DFT results

Crystal & Symmetry & Functional & Result \\
\hline
Pd2SnU2 & P4/mbm & r2SCAN & worst-axis ρ0λ 40.9 ×10⁻¹⁶ Ω m² \\
Mg6GaBi & Amm2 & r2SCAN & average net Bader charge per Ga atom -1.89 e; average net Bader charge per Bi atom -2.27 e \\
GeMgRh & I4/mmm & r2SCAN & magnesium electric field gradient (Vzz) -1.20 ×10²¹ V/m²; EFG asymmetry (Mg) 0.00; magnitude of e²qQ/h at the Mg site 5.78 MHz; highest nuclear quadrupole resonance frequency of magnesium 1.73 MHz; rhodium electric field gradient (Vzz) 1.97 ×10²¹ V/m²; EFG asymmetry (Rh) 0.40 \\
Al3Ca2Zn2 & C2/m & r2SCAN & Re(ε) at 633 nm -6.6; ε2 at 633 nm 24 \\
Rb4S5Tl2 & P-1 & r2SCAN+rVV10 & average net Bader charge per Rb atom 0.82 e; average net Bader charge per Tl atom 0.87 e; average net Bader charge per S atom -1.00 e \\
As2CuLa2O2Pt & P-4m2 & r2SCAN & λ_dip (reflectance) 680 nm; reflectance at the local minimum of the reflection spectrum 13 % \\
Pd5Si & Cm & r2SCAN & C11 271 GPa; C12 124 GPa; C13 117 GPa; C22 236 GPa; C23 138 GPa; C33 196 GPa \\
AcLiN3V & Cmcm & r2SCAN & average electron effective mass 0.52 m₀ \\
Ge2Ni9Ta & P4/mmm & r2SCAN & worst-axis ρ0λ 70.5 ×10⁻¹⁶ Ω m² \\
K2NaMoF6 & Fm-3m & GW (G0W0@r2SCAN) & computed minimum direct band gap 6.38 eV; computed band-gap energy (incl. SOC) 6.15 eV; absolute energy difference between the majority- and minority-spin VBMs 4.98 eV; CBM splitting between the two spin channels 0.14 eV; QP renormalization factor Z_VBM 0.83; quasi-particle pole strength at the conduction band bottom 0.89 \\
Rb2CrO4 & Pnma & r2SCAN & C44 10.1 GPa; C55 16.3 GPa; C66 14.4 GPa \\
InO4P & Pnma & r2SCAN & n(O 2p) per atom summed over filled states 5.0; occupied O 2p band center relative to the valence band maximum -2.62 eV \\
GaInSn5 & P4/mmm & r2SCAN & minimum Ga–Sn interatomic distance 2.96 Å; minimum In–Sn interatomic distance 3.33 Å \\
PtAu6Zn10 & P-31m & r2SCAN & intraband plasma frequency 5.80 eV; √⟨v_F²⟩ 9.09 ×10⁵ m/s; ρ0λ product 14.1 ×10⁻¹⁶ Ω m²; min. plasma freq. 5.29 eV; maximum plasma frequency 6.69 eV; product of resistivity and electron mean free path along the most favourable axis 11.2 ×10⁻¹⁶ Ω m² \\
SrPt2Al3 & C2/m & r2SCAN & 450 nm reflectance 45 %; 550 nm reflectance 65 %; 633 nm reflectance 70 %; 650 nm reflectance 70 % \\
Ca2Pt4Sn3Bi & P-4m2 & r2SCAN & bare Drude plasma energy 4.56 eV; smallest eigenvalue of the unscreened plasma frequency tensor 2.67 eV; energy of the lowest-lying plasmon 11.69 eV; −ε1/ε2 at 633 nm 0.67; solar absorptance αs (opaque) 36 %; visible transmittance T_vis at a film thickness of 10 nm 39 % \\
Mn2Cu2Al3 & Cmmm & r2SCAN & intraband plasma frequency 3.66 eV; √⟨v_F²⟩ 4.50 ×10⁵ m/s; ρ0λ product 17.7 ×10⁻¹⁶ Ω m²; min. plasma freq. 2.59 eV; maximum plasma frequency 4.57 eV; product of resistivity and electron mean free path along the most favourable axis 12.2 ×10⁻¹⁶ Ω m² \\
Sc8CSe3S3 & R-3m & r2SCAN & Im ε_inter at ħω = 0.5 eV 40; Im ε_inter at ħω = 0.75 eV 32; Im ε_inter at ħω = 1 eV 23; Im ε_inter at ħω = 1.25 eV 17; Im ε_inter at ħω = 1.5 eV 13; Im ε_inter at ħω = 2 eV 7.5 \\
Ga2OY6 & P21/c & r2SCAN & C44 55.0 GPa; C55 35.2 GPa; C66 37.0 GPa; C15 -1.7 GPa; C25 1.8 GPa; C35 2.6 GPa \\
YMgCo2Ge2 & P-3m1 & r2SCAN & λ_dip (reflectance) 400 nm; reflectance at the local minimum of the reflection spectrum 31 % \\
AgBa2Ge4Pt3 & P-4m2 & r2SCAN & n(Ba 5p) per atom summed over filled states 6.0; barycentre of the filled part of the Ba 5p band referenced to the Fermi energy -13.12 eV; n(Pt 5d) per atom summed over filled states 9.0; barycentre of the filled part of the Pt 5d band referenced to the Fermi energy -3.42 eV; n(Ag 4d) per atom summed over filled states 9.8; barycentre of the filled part of the Ag 4d band referenced to the Fermi energy -5.28 eV \\
GeNb3(PO4)6 & R3 & r2SCAN & cell volume per atom 14 Å3/atom \\
B4FeGd & Pbam & r2SCAN & m(Gd) 6.96 μ_B; m(Fe) -1.74 μ_B \\
Al2ScZr & Pmmm & r2SCAN & C44 96.4 GPa; C55 56.6 GPa; C66 92.2 GPa \\
Cs2O6OsTl3 & C2/m & r2SCAN & Bader volume averaged over Cs sites 32.1 Å³; Bader volume averaged over Tl sites 29.2 Å³; Bader volume averaged over Os sites 9.8 Å³; Bader volume averaged over O sites 14.0 Å³ \\
IrSSi & P21 & r2SCAN shifted to the HSE06 gap & computed excess of the optical onset over the energy gap 0.27 eV; E_onset (direct absorption, α = 10/μm) 2.13 eV; absorption coefficient at 589 nm from direct transitions 7.8 per μm; ideal solar cell efficiency η (thickness L = 0.5 μm, direct absorption) 20.5 % \\
MoNb12O33 & P1 & r2SCAN & C45 0.2 GPa; C46 -0.1 GPa; C56 2.3 GPa \\
O12Sr4Ti3Zn & Im-3m & r2SCAN & Im ε_inter at ħω = 3 eV 0.19; Im ε_inter at ħω = 5 eV 5.1 \\
Ca2N4WZn & Pmn21 & r2SCAN & minimum W–N interatomic distance 1.84 Å; minimum Zn–N interatomic distance 2.01 Å; minimum Ca–N interatomic distance 2.29 Å \\
NbO5Ta & Cc & r2SCAN & bulk modulus of elasticity 96.4 GPa \\
Hf3Mn8Nb & P3m1 & r2SCAN & average net Bader charge per Hf atom 1.19 e; average net Bader charge per Nb atom 0.43 e; average net Bader charge per Mn atom -0.50 e \\
perovskite F3KMg & Pm-3m & r2SCAN + spin-orbit coupling & r2SCAN band gap with spin-orbit coupling 8.29 eV \\